Simulation summary

Task: estimate the r²SCAN on r²SCAN+rVV10 geometries result for a C atom (in C12H33HfN4; bonded to 3 H and C; C-C 1.52 Å) of reacted Hf(NEtMe)4 (turned into C12H33HfN4 (with H from the slab, on O)) on amorphous SiO2 with 4.1 OH per nm² (coverage 0.69 per nm²) (remark: one small patch, and a learned potential made the glass; the surface is metastable, as it has a lower form; other products may be lower).
Answer: Bader charge of C (ground state) -0.04 e, Bader charge of C (with the core hole, counting its charge) -1.10 e and adsorbate's gain of Bader electrons with the core hole (which overstates the charge transfer) 0.03

Q: What does LAK on r²SCAN geometries give for an In atom (neighbours O at 2.11, 2.15, 2.17, 2.19 and 2.24 Å; nearest metal Zn at 3.13 Å; 2.07 Å from the defect) with the most spin in its sphere at an O vacancy (charge +1; the missing O was bonded to 3 In and 1 Ga; nearest metals In at 2.1 Å, In at 2.3 Å, Ga at 2.3 Å, In at 2.5 Å and Ga at 3.4 Å) in glassy InGaZnO₄ (remark: not checked against measurements; a learned potential made the glass; it may ionize in a larger cell; the isotropic part lacks core polarization; this form is never the stable one in HSE06)?
A: The isotropic ¹¹⁵In hyperfine coupling is 1351 MHz, the principal ¹¹⁵In hyperfine value (smallest in size) is 1323 MHz, the principal ¹¹⁵In hyperfine value (middle in size) is 1324 MHz and the principal ¹¹⁵In hyperfine value (largest in size) is 1406 MHz.

Task: estimate the r²SCAN+rVV10 result for a C atom (in C6H15NSi; bonded to H, N and 2 C; one of 2 alike) of reacted SiH3(NiPr2) (split into C6H16NSi (on N and Ta) and H (on Ta)) on uncovered, distorted (100) face of TaN in its cubic phase (0.65 nm⁻² coverage) (remark: the thin slab distorts; the surface is metastable, as it has a lower form; other products may be lower).
Answer: bond length C-H 1.09 Å, bond length C-N 1.51 Å, shortest bond length C-C 1.52 Å, longest bond length C-C 1.53 Å and height above the adsorbate-free surface's top heavy atom 2.4 Å

Task: estimate the DFT-r2SCAN result for the head-to-tail 90° domain wall on the (011) plane in Pca21 ZrO₂ (a twin that exchanges b and c, by the operation (a,c,b)) (remark: not checked against measurements).
Answer: wall energy 248.5 mJ/m², barrier for the whole wall to move one step (with oxygen staying in its cation tetrahedron) 6.3 mJ/m² and change in polarization across the wall (with oxygen staying in its cation tetrahedron) 73.1 μC/cm²

Q: What does harmonic transition-state theory on optB88-vdW//rev-vdW-DF2 give for the reaction CHCCH* → CHC* + CH* on Si-terminated IrSi(011) (axes b < a < c) (remark: the same calculation in rev-vdW-DF2 missed its lab check on barriers)?
A: The log10 of the forward rate constant in s⁻¹ (200 °C) is -6.8, the log10 of the forward rate constant in s⁻¹ (300 °C) is -3.2, the log10 of the forward rate constant in s⁻¹ (400 °C) is -0.7 and the log10 of the backward rate constant in s⁻¹ (300 °C, per site at unit coverages) is 4.7.

Task: estimate the DFT-r2SCAN result for the Hf_{Si}-C_{Si} complex in β-trisilicon tetranitride [P6₃/m, #176] (charge +1, C1 symmetry, local vibrational mode: the 3rd highest of 3, in a phonon gap) (remark: may lie within the host's longitudinal optical band).
Answer: share of the mode's kinetic energy (on an N 1.35 Å from the defect's C) 0.32, share of the mode's kinetic energy (on the defect's C) 0.14, share of the mode's kinetic energy (on an N 1.39 Å from the defect's C) 0.12 and share of the mode's kinetic energy (on an N 1.38 Å from the defect's C) 0.11

Task: estimate the r²SCAN+SOC + Boltzmann transport with a constant mean free path result for Ir2 Y5 [C2/c, #15] (r2SCAN-optimized geometry with lattice parameters b < c < a) (remark: not checked against measurements).
Answer: transverse orbital magnetoresistance Δρ/ρ (averaged over three axes, with field times mean free path at 100 T nm) 4.0 %, transverse orbital magnetoresistance Δρ/ρ (averaged over three axes, with field times mean free path at 1000 T nm) 110 %, longitudinal orbital magnetoresistance Δρ/ρ (averaged over three axes, with field times mean free path at 100 T nm) 1.9 % and longitudinal orbital magnetoresistance Δρ/ρ (averaged over three axes, with field times mean free path at 1000 T nm) 37 %

Task: estimate the harmonic transition-state theory on rev-vdW-DF2 result for the reaction Si(CH3)2(N(C(CH3)(NCH3))(CH3))* → Me-amd* + Si(CH3)2* on Cu(111) (Me-amd: N,N'-dimethylacetamidinate) (remark: this method missed its lab check on barriers).
Answer: log10 of the forward rate constant in s⁻¹ (200 °C) 6.6, log10 of the forward rate constant in s⁻¹ (300 °C) 7.7, log10 of the forward rate constant in s⁻¹ (400 °C) 8.5 and log10 of the backward rate constant in s⁻¹ (300 °C, per site at unit coverages) 10.5

Q: What does r²SCAN+rVV10 give for a substrate-free HfO₂ film with a thickness of 8 cation layers, cut parallel to the (011) plane of the polar Pca21 crystal (bulk P along [001], 3 surface oxygen per face per 37 Å² cell replaced, each by 2 fluorine atoms) (remark: not checked against measurements)?
A: The spacing between cation layers 7 and 8 (counted from the polarization's positive face) is 1.674 Å.

Q: What does r²SCAN ΔSCF on r²SCAN+rVV10 geometries give for an O atom (bonded to C, and to Al of the surface) of intact adsorbed butanal on amorphous Al₂O₃ with a surface OH density of 7.2 nm⁻² (0.90 nm⁻² coverage) (remark: one small patch, and a learned potential made the glass; the surface is metastable, as it has a lower form)?
A: The initial-state part of the O 1s shift (relative to the substrate's own line) is 2.44 eV.

Q: What does DFT-r2SCAN give for cleavage fracture on (310) planes in molybdenum [Im3̄m, #229] (interlayer spacing 1.00 Å at the cleavage plane) (remark: r2SCAN probably overstates the clean faces' magnetism)?
A: The traction (at a rigid opening of 0.15 Å) is 21.1 GPa, the traction (at a rigid opening of 0.3 Å) is 33.4 GPa, the traction (at a rigid opening of 0.45 Å) is 39.4 GPa, the traction (at a rigid opening of 0.6 Å) is 41.2 GPa, the traction (at a rigid opening of 0.8 Å) is 39.8 GPa and the traction (at a rigid opening of 1.05 Å) is 35.1 GPa.

Q: What does DD-PBE0 + transition-state theory with r²SCAN prefactors give for interstitial H in amorphous In-Ga-Zn oxide (In:Ga:Zn = 3:2:1) (mean over sites) (remark: a learned potential made the glass; not checked against measurements; in r2SCAN it would probably ionise first at some sites)?
A: The log10 of the lowest-barrier hop's rate per second (charge -1, H moves among the metals, at 100 °C) is 2.9, the log10 of the lowest-barrier hop's rate per second (charge -1, H moves among the metals, at 250 °C) is 5.8 and the log10 of the lowest-barrier hop's rate per second (charge -1, H moves among the metals, at 400 °C) is 7.4.

Task: estimate the PBEsol on rescaled r²SCAN geometries result for interstitial N paired with F sitting off-centre in the Al vacancy in aluminium [Fm3̄m, #225] (supercell, N_sites = 108) (remark: not checked against measurements; takes r2SCAN's k-mesh correction, which is too large for this functional; may include binding to the vacancy beside F; the interaction reaches far, so further shells and periodic images may matter; only an order of magnitude, with no vibrational entropy).
Answer: log10 of the equilibrium pairing constant (the pairs' concentration over the product of the lone atoms', all per host atom, in dilute solution at 100 °C) 5.0 and log10 of the equilibrium pairing constant (the pairs' concentration over the product of the lone atoms', all per host atom, in dilute solution at 400 °C) 3.1

Task: estimate the r²SCAN+rVV10 result for an isolated ZnO(101̄0) slab of 8 cation planes built from the P6_3mc wurtzite phase (no adsorbates) (remark: not checked against measurements).
Answer: surface energy (mean of both faces) 1.29 J/m2, energy relative to the bulk wurtzite (P63mc) phase 169.2 meV per cation and magnitude of the difference between its faces' vacuum levels 0.00 eV

Q: What does B3LYP-D4/C-PCM give for the transition state in the aqueous oxidation of the Si-Si bond of SiH3-SiH3 (a cluster model of silicon) by H2O2 with HF (3 further explicit waters, etchant at 1 mol/L, its parts already together, one-step oxidation; at this point: 2 Si-O bonds form, Si-Si breaks, O-O breaks and 4 H transfers)?
A: The Si-Si distance (bond to the leaving group) is 2.443 Å, the magnitude of the imaginary frequency is 543 cm-1, the Si-O distance (forming bond) is 1.818 Å and the angle between the forming bond and the bond to the leaving group is 73 degrees.

Q: What does DFT-r2SCAN give for Th at the coincidence interface of Ir(111) with Ti(0001) (substituting on the most compressed Ir site, one solute atom per 1.02 nm², matched at 16:13 surface cells, rotated by 13.9°, Ti strained by 2.7% and 2.7%) (remark: not checked against measurements; an idealized interface, with no sites tried inside the Ti; the interface's composition is only metastable; a lower structure may exist)?
A: The segregation energy from a substitutional site in bulk Ir (negative if bound) is -0.36 eV.

Q: What does r²SCAN+rVV10 give for H2O adsorbed on Si(100)-(2×1), with one Br on each dimer atom (coverage 0.85 per nm², intact)?
A: The shortest hydrogen bond (O-H···Br, from the adsorbate's H to the acceptor) is 2.56 Å and the largest change in O-H bond length on adsorption is 0.009 Å.

Task: estimate the HSE06 ΔSCF on r²SCAN geometries result for P on C's site next to a vacancy of C in 4H-SiC [P63mc] (4H polytype, charge +1, on the C site with 4 Si at 1.89 Å and the C site with 4 Si at 1.88 to 1.90 Å, atom: C with 4 Si at 1.89 to 1.96 Å, 3.0 Å from the defect) (remark: such values missed their lab check).
Answer: core-level C 1s binding-energy shift (relative to the same site in the perfect crystal) 0.65 eV and core-level C 1s binding-energy shift (relative to the mean over C's sites in the perfect crystal) 0.68 eV

Task: estimate the DFT-PBEsol result for polar orthorhombic (Pca21) ZrO2 with Al on 6.25% of the cation sites and compensating vacancies on 1.56% of the O sites ((111) film at 0% biaxial strain, one quasi-random Zr30Al2O63 cell, single domain, axis 1 the long one and 3 along the polarization as counted from fluorite) (remark: not checked against measurements).
Answer: elastic constant C44 62 GPa, elastic constant C55 45 GPa and elastic constant C66 88 GPa

Task: estimate the rev-vdW-DF2 result for the elementary step Ti(C₂H₅)F₃* + * → TiF₃* + C₂H₅* on Al-terminated Al₃Ti(110) (remark: this method missed its lab check).
Answer: activation barrier from the adsorbed reactant 0.98 eV

Q: What does DFT (LDA) give for perovskite SrTiO3 with 6 Ba for Sr in 8 formula units (one quasi-random cell, stress-free, space group Cm, pseudocubic axes a ≤ b ≤ c) (remark: not checked against measurements)?
A: The lattice constant a is 3.920 Å, the lattice constant b is 3.926 Å, the lattice constant c is 3.926 Å, the volume per formula unit is 60.43 Å³, the mean bond angle at the anions that join octahedra is 175.0 degrees and the largest deviation of a cell angle from 90° is 0.1 degrees.

Task: estimate the ωB97M-V//ωB97X-D3(BJ) result for anion dissociation (InOBr⁻ → InBr + O⁻, gas phase) (remark: not checked against measurements).
Answer: dissociation energy at 0 K 2.79 eV

Q: What does PBEsol + Boltzmann transport with a constant relaxation time give for hcp Ca [P63/mmc] (r2SCAN structure) (remark: the same calculation in r2SCAN missed its lab check on Hall coefficients for a constant mean free path; the mean Hall coefficient's sign depends on the scattering that is assumed)?
A: The ordinary weak-field Hall coefficient at 295 K (negative if electron-like) (field along a) is 0.541 ×10⁻¹⁰ m³/C, the ordinary weak-field Hall coefficient at 295 K (negative if electron-like) (field along c) is 6.83 ×10⁻¹⁰ m³/C and the ordinary weak-field Hall coefficient at 295 K (negative if electron-like) (averaged over directions) is 2.64 ×10⁻¹⁰ m³/C.

Task: estimate the LAK ΔSCF on r²SCAN geometries result for an O atom (neighbours Ga at 1.84 Å (which has 5 O), Zn at 1.96 Å (4 O), In at 2.09 Å (6 O)) in amorphous 1:1:2 indium-gallium-zinc oxide (quenched, defect-free, sample ID 1) (remark: not checked against measurements; a learned potential made the glass).
Answer: core-level O 1s binding-energy shift (relative to its element's mean in the defect-free film) -0.25 eV

Q: What does r²SCAN+rVV10 give for a 6-atom Rh cluster on TiN(111), with a full layer of O in the places of the next N, and H on one O in three (lowest-energy geometry found, no chemical reaction with the support) (remark: this method missed its lab check; a larger cell may hold a lower, longer shape; rests on an intact structure that is metastable against reacting with the surface; the program warned about an electronic state; an idealized termination)?
A: The binding energy per atom against isolated adatoms (positive if bound) is 1.64 eV, the energy to detach one atom as an isolated adatom is 2.76 eV, the energy per atom relative to the bulk metal is 2.39 eV, the binding energy per atom against free atoms (positive if bound) is 3.39 eV, the energy to split into adsorbed clusters of 4 and 2 atoms is 3.97 eV and the energy to split into adsorbed clusters of 3 and 3 atoms is 4.35 eV.

Q: What does r²SCAN-D4//ωB97X-D3(BJ) give for the electron-attachment-induced cleavage of vapor-phase HfF₂(NH₂) into neutral HfF(NH₂) and the atomic fluorine anion (remark: not checked against measurements; the spin-orbit correction may lower a closed shell slightly too much)?
A: The thermochemical threshold energy at 0 K is 3.74 eV.

Task: estimate the PBE0-D3(BJ)//ωB97X-D3(BJ) result for the product complex of the gas-phase reaction HfCpCl3 + SiH(OSiH3)3 → Hf(Si(OSiH3)3)Cl3 + CpH (singlet; second reactant: a molecular model of a hydride; surface modeled: silica) (remark: not checked against measurements).
Answer: enthalpy at 298 K relative to the separated reactants 173.8 kJ/mol

Task: estimate the r²SCAN+rVV10 result for an antipolar o-Hf₀.₅Zr₀.₅O₂ (201) film (Pbca, freestanding, 8 cation layers thick) (hkl relative to a 10.0 Å × 5.2 Å × 5.1 Å cell, alternating Hf and Zr cation planes, unpassivated) (remark: not checked against measurements).
Answer: mean cation Bader charge in cation layer 1 (counted from the surface, mean of both faces) 2.59 e, mean cation Bader charge in cation layer 2 (counted from the surface, mean of both faces) 2.65 e, mean cation Bader charge in cation layer 3 (counted from the surface, mean of both faces) 2.67 e and mean cation Bader charge in cation layer 4 (counted from the surface, mean of both faces) 2.67 e

Task: estimate the ωB97X-D3(BJ) result for gaseous Sb(iPr)Cl2⁺ (doublet, cation of: dichloro(isopropyl)antimony).
Answer: Sb-C distance (center to ligand) 2.360 Å, Sb-Cl distance (center to ligand) 2.268 Å, smallest C-Sb-Cl angle 100 degrees, largest C-Sb-Cl angle 103 degrees and Cl-Sb-Cl angle 100 degrees

Task: estimate the DFT-HSE06 result for near-interface V_O, monoclinic ZrO₂(001) on amorphous SiO₂ (site in the amorphous SiO₂ film, 0.6 Å off interface 1, bonds to 1 silicon and 1 zirconium) (remark: one site in one model; this method missed its lab check; includes rebonding).
Answer: mass-weighted displacement ΔQ between the charge states (+2/0) 13.0 amu^½ Å

Task: estimate the HSE06 ΔSCF on r²SCAN+rVV10 geometries result for an Al atom (bonded to 2 C and Cl, and to O of the surface) of intact adsorbed AlMe2Cl on hydroxylated MgO(111), with 13.1 bridging OH per nm² (coverage 1.09 per nm²) (remark: its lab check passed, but had no case like this; its calibration, in a metal, may not carry over).
Answer: core-level Al 2p3/2 binding energy (from the vacuum level of the adsorbate-free surface, calibrated to one measured line) 76.41 eV

Task: estimate the PBEsol on HSE06 geometries result for the Fᵢ-P_{N} complex in hexagonal gallium mononitride (charge 0, spin 1/2, about Cs symmetry, nucleus: Ga with 4 N at 1.96 to 2.01 Å and 1 F at 2.08 Å, 3.75 Å from the atom with the most spin, mean of 2 alike) (remark: this charge is never the stable one).
Answer: quadrupole coupling eQVzz/h of ⁶⁹Ga -5.25 MHz and net spin on the atom (in its Voronoi cell) 0.000 electrons